Calculated properties

Crystal	Space group	Functional	Remark	Alloy formation enthalpy from the Cmmm parent compounds V5Co and V5Ni [meV atom⁻¹]
NiCoV10	C2/m	r²SCAN	doubtful: the cell and its end members may not have kept one structure	2.198